Formula	Method	Remark	Thermochemical threshold Eth(0 K) [eV]
gas-phase dissociative electron attachment e⁻ + BMe2(OEt) → BMe2⁻ + OEt	PBE0-D3(BJ)//ωB97X-D3(BJ)	not checked against measurements; a structure keeps a stray imaginary mode	5.67